First-principles data

An ultrathin sheet of SnPd5Te2 was studied in r2SCAN, where its work function equals 4.5 eV.